1. Ga₅Al₂P₃Sb₄ (space group R3m, no. 160), +3% biaxial strain in the (0001) plane: MACE-MPA-0 (machine-learned potential) strain energy Es 16.84 meV/atom, half-trace of the in-plane stress tensor (compression negative) 3.362 GPa
2. Ba-Sr-Mg compound Ba₃Sr₅Mg (space group Imm2, no. 44), +0.75% biaxial strain in the (010) plane: PET-OMat-S (machine-learned potential) strain energy Es 0.328 meV/atom, half-trace of the in-plane stress tensor (compression negative) 0.138 GPa
3. PbSn2Mg2Te5 (space group I4mm), +3% uniaxial strain along [110]: TPSS strain energy Es 7.819 meV/atom, uniaxial stress σ (positive in tension) 2.608 GPa
4. Co-Ni compound Co₅Ni (space group Cmmm, no. 65), +1.6% uniaxial strain along [100], other dimensions held: SevenNet-0 (machine-learned potential) strain energy Es 1.757 meV/atom, uniaxial stress σ (positive in tension) 3.304 GPa
5. Cs₂CoSeSF (space group Cm, no. 8), -1% uniaxial strain along [11-20]: r²SCAN strain energy Es 0.561 meV/atom, uniaxial stress σ (positive in tension) -0.770 GPa
6. HfZr₂PtAu₂Al₃ (space group Amm2, no. 38), -4.5% biaxial strain in the (001) plane, other dimensions held: SevenNet-0 (machine-learned potential) strain energy Es 77.21 meV/atom, half-trace of the in-plane stress tensor (compression negative) -16.64 GPa
7. Ag-Cu compound AgCu (space group P2₁/m, no. 11), -1.5% uniaxial strain along [001]: MACE-MPA-0 (machine-learned potential) strain energy Es 0.894 meV/atom, uniaxial stress σ (positive in tension) -1.294 GPa
8. In2Si2O7 (space group Fd-3m), +1.8% shear strain between [001] and [110]: r²SCAN strain energy Es 0.858 meV/atom, shear component of the stress tensor 1.582 GPa
9. kawazulite (Bi₂Te₂Se), -0.75% uniaxial strain along [1-100]: r²SCAN+D3(BJ) strain energy Es 0.336 meV/atom, uniaxial stress σ (positive in tension) -0.428 GPa
10. Pt-Ag-Cu-Al compound PtAgCuAl (space group Pmmm, no. 47), +0.8% biaxial strain in the (001) plane: PET-MAD-S 1.6 (machine-learned potential) strain energy Es 1.201 meV/atom, half-trace of the in-plane stress tensor (compression negative) 1.677 GPa
11. CdHg3S4 (space group R3m), +2.4% uniaxial strain along [1-100]: PBEsol+D3(BJ) strain energy Es 1.524 meV/atom, uniaxial stress σ (positive in tension) 0.883 GPa
12. MgZn₂O₃ (magnesium zinc oxide) (space group P-3m1, no. 164), +0.8% biaxial strain in the (0001) plane: rigid-ion Morse (force field) strain energy Es 1.360 meV/atom, half-trace of the in-plane stress tensor (compression negative) 2.922 GPa
13. 9R-BaSiO₃, +1.5% biaxial strain in the (0001) plane: PBEsol (remark: doubtful: two programs disagree under PBEsol) strain energy Es 5.188 meV/atom
14. TaNb₃AsP₃ (space group Cm, no. 8), -4.5% biaxial strain in the (001) plane, other dimensions held: PET-MAD-S 1.6 (machine-learned potential) strain energy Es 86.92 meV/atom, half-trace of the in-plane stress tensor (compression negative) -21.15 GPa
15. cubic SrVO₃, +2.25% shear strain between [110] and [001]: LDA (remark: doubtful) strain energy Es 2.166 meV/atom, shear component of the stress tensor 2.843 GPa
16. CaBiSe2Br (space group C2/m), +1.5% biaxial strain in the (001) plane: MACE-MPA-0+D3(BJ) (machine-learned potential) strain energy Es 2.698 meV/atom, half-trace of the in-plane stress tensor (compression negative) 0.961 GPa
17. TaP (tantalum phosphide) (space group I4₁md, no. 109), -1% uniaxial strain along [001]: PET-OMAD-S+D3(BJ) (machine-learned potential) strain energy Es 0.998 meV/atom, uniaxial stress σ (positive in tension) -2.144 GPa
18. ZrTi₂VC₄ (zirconium titanium vanadium carbide) (space group C2/m, no. 12), -3.6% biaxial strain in the (001) plane: GFN1-xTB (tight binding) strain energy Es 42.56 meV/atom, half-trace of the in-plane stress tensor (compression negative) -20.73 GPa
19. ZrTiO₄ (zirconium titanium oxide) (space group P2₁, no. 4), +3.38% shear strain between [010] and [001]: PBEsol strain energy Es 3.140 meV/atom, shear component of the stress tensor 2.899 GPa
20. Pd₁₀InHgSe₂ (palladium indium mercury selenide) (space group I4/mmm, no. 139), +2% biaxial strain in the (001) plane: PET-MAD-S 1.6 (machine-learned potential) strain energy Es 4.953 meV/atom, half-trace of the in-plane stress tensor (compression negative) 2.325 GPa
21. Pb₅HgS₆ (lead mercury sulfide) (space group C2/m, no. 12), +1.6% biaxial strain in the (001) plane: PET-MAD-S 1.6 (machine-learned potential) strain energy Es 3.047 meV/atom, half-trace of the in-plane stress tensor (compression negative) 1.153 GPa
22. Co-Pt-Au-Cu compound Co₂Pt₄AuCu (space group P4mm, no. 99), +3% biaxial strain in the (110) plane: EAM (force field) strain energy Es 12.39 meV/atom, half-trace of the in-plane stress tensor (compression negative) 4.502 GPa
23. zincblende SiGe, +2% uniaxial strain along [001]: Tersoff (force field) strain energy Es 2.878 meV/atom, uniaxial stress σ (positive in tension) 2.185 GPa
24. Mg2V2O7 (space group P-1), +1.5% biaxial strain in the (001) plane: r²SCAN strain energy Es 2.925 meV/atom, half-trace of the in-plane stress tensor (compression negative) 2.484 GPa